{"compound": "Cu7 Pb1", "space_group": "Fm-3m", "method": "rSCAN", "volume [Å³ per atom]": 13.2}
{"compound": "Zn6TiO8", "space_group": "Fm-3m", "method": "rigid-ion Morse (force field)", "shear modulus (Hill average) [GPa]": 88.96, "Young's modulus (Hill average) [GPa]": 223.8, "elastic constant C11 [GPa]": 242.4, "elastic constant C12 [GPa]": 110.1, "elastic constant C44 [GPa]": 108.5, "Poisson's ratio (Hill average)": 0.258}
{"compound": "potassium hexafluoroaluminate", "space_group": "I4/m", "method": "r2SCAN0", "theoretical smallest direct gap [eV]": 10.03}
{"compound": "Co1 Ge2 Ni2 Ti1", "space_group": "P4mm", "method": "PBEsol", "lowest optical phonon at the zone centre (negative if imaginary) [cm⁻¹]": 98.69}
{"compound": "Cl2 F2 Ru1", "space_group": "Cmmm", "method": "r2SCAN+rVV10", "remark": "not the ground state", "bulk modulus [GPa]": 27}
{"compound": "MoNi5", "space_group": "P-62m", "system": "at 15 GPa", "method": "r²SCAN", "volume [Å³ per atom]": 10.6}
{"compound": "Ba1 Pb2 Te3", "space_group": "P-3m1", "method": "LDA", "elastic constant C13 [GPa]": 36.63, "elastic constant C33 [GPa]": 63.43, "elastic constant C44 [GPa]": 40.33, "Poisson's ratio (Hill average)": 0.277, "longitudinal speed of sound in a polycrystal [km/s]": 3.200, "transverse speed of sound in a polycrystal [km/s]": 1.778}
{"compound": "Pt5CuP", "space_group": "P4/mmm", "method": "PET-OMat-S (machine-learned potential)", "volume [Å³ per atom]": 15.1}
{"compound": "RuNi3Al4", "space_group": "P4/mmm", "method": "AM05", "volume [Å³ per atom]": 12.1}
{"compound": "Pt1 Sr3", "space_group": "P6₃22", "method": "PBEsol", "remark": "doubtful: the average over energy may be far from the value at the Fermi level itself, and can even change the other way", "density of states within about 0.2 eV of the Fermi level [states/eV per atom]": 0.508}
{"compound": "LaZnAl2Sn", "space_group": "I4mm", "method": "PBEsol", "density of states within about 0.2 eV of the Fermi level [states/eV per atom]": 0.519}
{"compound": "As2 F8 O2 Pb1", "space_group": "P-1", "method": "DSH", "theoretical smallest direct gap [eV]": 7.531}